Computed values

Task: estimate the DFT-HSE06 result for magnesium on the germanium site (Mg$_\text{Ge}$) in α-quartz GeO$_{2}$ (P3$_{1}$21) (net spin moment: 0 μB for charge 0, 1 μB for charge -1, metastable defect configuration for charge 0) (remark: it has rearranged away from the named sites; a lower electronic state was found; one vibration describes it poorly; such values missed their lab check).
Answer: Huang Rhys factor (charge 0, from the geometry of charge -1) 47, effective phonon energy (charge 0, along the 0/-1 configuration coordinate) 41 meV and effective phonon energy (charge -1, along the 0/-1 configuration coordinate) 20 meV

Task: estimate the RPBE result for an isolated Rh adatom at the A step of stepped Os(0001) (square microfacet) (remark: the same calculation in r2SCAN+rVV10 missed its lab check on metal adatoms).
Answer: adsorption energy at the step's foot, from the free atom (negative if bound) -5.792 eV

Q: What does HSE06 ΔSCF on r²SCAN geometries give for Hf on Al's site next to N on O's site in rhombohedral LaAlO3 (R-3c) (charge 0, atom: N with 1 Al at 1.86 Å, 1 Hf at 1.98 Å and 4 La at 2.51 to 2.91 Å, part of the defect) (remark: such values missed their lab check)?
A: The core-level N 1s binding-energy shift (relative to N on O's site at charge -1) is 0.48 eV.

Q: What does DFT-r2SCAN give for a Si3≡Si• dangling bond near the HfSiO$_{4}$/Si(001) interface (0.5 Å into the Si from interface 2, the lower (001) face of Si against HfSiO4, total charge 0, reaction: Si-F + H2O → Si-OH + HF) (remark: one path at one site in one model; an end point may not be fully relaxed; only H's modes are counted, with one too many at the saddle; not checked against measurements)?
A: The zero-point correction to the forward barrier (with hydrogen) is -0.027 eV, the zero-point correction to the forward barrier (with deuterium) is -0.019 eV, the zero-point correction to the reverse barrier (with hydrogen) is 0.004 eV, the zero-point correction to the reverse barrier (with deuterium) is 0.003 eV, the zero-point correction to the reaction energy (with hydrogen) is -0.032 eV and the zero-point correction to the reaction energy (with deuterium) is -0.022 eV.

Task: estimate the DFT-r2SCAN result for H_i near the interface between amorphous Al$_{2}$O$_{3}$ and β-Ga$_{2}$O$_{3}$($\bar{2}$01) (4.7 Å into the amorphous Al2O3 from interface 1, bonded to 1 O at charge +1, bonded to 2 Al at charge -1, Fermi level at the VBM of β-Ga2O3, against H2 molecules) (remark: one site in one model; its depth differs with its charge; not checked against measurements).
Answer: formation energy (charge +1) -3.05 eV

Task: estimate the PBEsol on HSE06 geometries result for nitrogen on the oxygen site next to an indium vacancy (N$_\text{O}$–V$_\text{In}$) in bixbyite In$_{2}$O$_{3}$ (Ia$\bar{3}$) (charge +1, spin 1/2, on the In site with 6 O at a mean 2.19 Å, about C1 symmetry, nucleus: In with 5 O at 2.08 to 2.22 Å, 3.43 Å from the atom with the most spin) (remark: this charge is never the stable one).
Answer: net spin on the atom (in its Voronoi cell) 0.005 electrons

Task: estimate the DFT-r2SCAN result for an extra Ag atom in amorphous Ir45Ta55 (relaxed from the largest voids, mean over sites) (remark: a learned potential made the glass).
Answer: Bader charge of Ag (at rest) -0.47 e, Bader volume of Ag (at rest) 16.8 Å³, magnetic moment of Ag (at rest) 0 μB and distance from Ag to its nearest atom (at rest) 2.64 Å

Task: estimate the r²SCAN+rVV10 result for monoclinic P21/c HfO$_{2}$ co-doped with Sc (9.38%) and V (9.38%) on the cation sublattice (unstressed, disorder represented by a single Hf$_{26}$Sc$_{3}$V$_{3}$O$_{64}$ quasirandom cell) (remark: not checked against measurements).
Answer: shortest edge of the pseudocubic cell 5.066 Å, middle edge of the pseudocubic cell 5.116 Å and longest edge of the pseudocubic cell 5.296 Å

Q: What does HSE06 on r²SCAN geometries give for an H atom (neighbours Ga at 1.54 Å (which has 3 O), Ga at 1.94 Å (5 O); nearest O at 2.34 and 2.57 Å) at an O vacancy holding one H (charge 0; as H on metal; the missing O was bonded to 1 In and 2 Ga; nearest metals Ga at 1.7 Å, Ga at 1.9 Å, Ga at 3.0 Å, Ga at 3.2 Å and In at 3.3 Å) in amorphous indium gallium oxide with an atomic In:Ga ratio of 1:2 (remark: a learned potential made the glass; it may ionize in a larger cell; this form is never the stable one in HSE06)?
A: The net s spin on the atom (in its PAW sphere) is 0.001 electrons.

Q: What does harmonic transition-state theory on r²SCAN+rVV10//rev-vdW-DF2 give for H$_{2}$O* dissociation to OH* + H* on Cl/Mo(110) with 5.3 Cl atoms/nm² (supercell area of 1.12 nm²) (remark: the same calculation in rev-vdW-DF2 missed its lab check on clean surfaces' barriers; any barrier to entering the layer is left out)?
A: The log10 of the reaction probability per collision from the gas (300 °C, if the layer doesn't block it) is -2.8.

Task: estimate the HSE06-D3(BJ)//r²SCAN+rVV10 result for the etch step (*Si)GeCl3 + *Si-Cl → *Si-*Si + GeCl4(g), where the two that stay were already bonded before the step (GeCl4 leaving, with a neighbour's Cl; once the site has reacted with 2 HCl) on dimerized Si$_{0.5}$Ge$_{0.5}$(100)-(2×1) with all dimer atoms singly capped by chlorine (initial coordination shell of the reacting Ge: 3 Cl at 2.15, 2.16 and 2.16 Å plus 1 Si at 2.45 Å, scissile bond 2.45 Å, supercell area 1.22 nm²) (remark: not checked against measurements; includes the strain of a crowded layer; may include the relief of strain in an etched pit; one random arrangement of the alloy).
Answer: reaction energy (to the adsorbed products, before desorption) 1.36 eV

Task: estimate the LAK on r²SCAN geometries result for CdTe (F-43m) with N on 1.56% of the Te sites (2.3×10²⁰ cm⁻³) (periodic array of neutral dopants, at the undoped r2SCAN+rVV10 lattice, no spin-orbit coupling) (remark: not checked against measurements).
Answer: Fermi level below the valence band edge 0.074 eV and Fermi level below the conduction band edge 1.349 eV